DFT results

Q: What does r2SCAN+rVV10 with HSE06 band edges give for orthorhombic IrSi (101) on cubic PbSe (100) (remark: this method failed a lab check: a barrier's change between two metals on one substrate)?
A: The n-type SBH is 0.03 eV and the p-type SBH is 0.13 eV.

Q: What does r2SCAN+rVV10 with HSE06 band edges give for tetragonal CuAl₂ (211) on tetragonal BiOF (001) (remark: this method failed a lab check: a barrier's change between two metals on one substrate)?
A: The n-type SBH is 0.51 eV.

Task: estimate the r2SCAN+rVV10 with HSE06 band edges result for fcc Pt (100) on orthorhombic PdSe₂ (001) (remark: this method failed a lab check: a barrier's change between two metals on one substrate).
Answer: n-type SBH 0.26 eV

Q: What does r2SCAN with hybrid band edges give for amorphous Nb₀.₇La₀.₃O₂.₂ on AlGaAs₂ (remark: a learned potential made the glass; this method failed its lab check)?
A: The conduction-edge offset (barrier for electrons) is 0.175 eV.

Q: What does r2SCAN+rVV10 with HSE06 band edges give for a Pb (110) contact to 1L-BiOBr (remark: this method failed a lab check: a barrier's change between two contacts, against spectra)?
A: The n-type SBH is -0.535 eV.

Task: estimate the r2SCAN+rVV10 with HSE06 band edges result for Ag(001) on NaTaO3(010) (orthorhombic perovskite structure).
Answer: n-type SBH 0.40 eV

Task: estimate the r2SCAN+rVV10 with HSE06 band edges result for hcp Lu (0001) on monoclinic BiSe₂ (100) (remark: this method failed a lab check: a barrier's change between two metals on one substrate).
Answer: n-type SBH 0.21 eV and p-type SBH 0.49 eV

Task: estimate the r2SCAN+rVV10 with HSE06 band edges result for Fm-3m Au(110) on I23 Bi12SiO20(110) (remark: this method failed a lab check: a barrier's change between two metals on one substrate).
Answer: n-type SBH 0.84 eV

Q: What does r2SCAN+rVV10 with HSE06 band edges give for a NbS₂ contact to 1L-BiOBr (remark: this method failed a lab check: a barrier's change between two contacts, against spectra)?
A: The n-type SBH is 1.236 eV.

Q: What does r2SCAN+rVV10 with HSE06 band edges give for Pm-3m SmRh(110) on Fm-3m SrO(100) (remark: this method failed a lab check: a barrier's change between two metals on one substrate; 4f levels left out)?
A: The n-type SBH is 1.35 eV.

Q: What does r2SCAN with hybrid band edges give for amorphous Al₀.₈Si₀.₂O₀.₃₆N₀.₈₃ on 4H-SiC (remark: a learned potential made the glass; this method failed a lab check: barrier for electrons)?
A: The conduction-edge offset (barrier for electrons) is 0.905 eV.

Task: estimate the r2SCAN with hybrid band edges result for amorphous Ti₀.₇Zr₀.₃O₂ on GaN (remark: a learned potential made the glass; this method failed a lab check: barrier for electrons).
Answer: conduction-edge offset (barrier for electrons) 0.875 eV

Task: estimate the r2SCAN+rVV10 with HSE06 band edges result for a HfSiS contact to 1L-BiOBr (remark: this method failed a lab check: a barrier's change between two contacts, against spectra).
Answer: n-type SBH -0.144 eV

Q: What does r2SCAN+rVV10 with HSE06 band edges give for monolayer BiOBr on RhTe2 (remark: this method failed a lab check: a barrier's change between two contacts, against spectra)?
A: The n-type SBH is 0.151 eV.

Task: estimate the r2SCAN with HSE06 band edges result for ZrNi₂Ga on top of InAlAs₂ (110) (remark: this method failed its lab check).
Answer: n-type SBH 0.46 eV and p-type SBH 0.90 eV

Q: What does r2SCAN with HSE06 band edges give for AuGa₂ on top of β-Ga₂O₃ (001) (remark: this method failed its lab check)?
A: The n-type SBH is 1.00 eV.